compound; system; method; remark; BE(Br 3d5/2) relative to E_vac of the surface prior to adsorption (single-line experimental calibration) [eV]
hydroxylated monoclinic ZrO2(-111) surface (4.5 bridging OH/nm²); "Br atom (bonded to Hf, and to Zr of the surface; accepting an H bond from O; one of 2 alike) of intact adsorbed HfBr4, at a coverage of 0.75/nm²"; r2SCAN ΔSCF on r2SCAN+rVV10 geometries; "its lab check passed, but had no case like this; a bond of the surface opens"; 73.72